- ordered RbMg$_{0.5}$Cd$_{0.5}$Cl$_3$ [R-3m]: r2SCAN+rVV10 energy separation between the two highest valence bands 0.00 eV
- Hf$_3$Zr$_2$Ge$_4$ [P2$_1$/c]: r2SCAN meta-GGA Ge–Ge nearest-neighbor distance 2.64 Å, minimum Hf–Ge interatomic distance 2.64 Å, minimum Zr–Ge interatomic distance 2.79 Å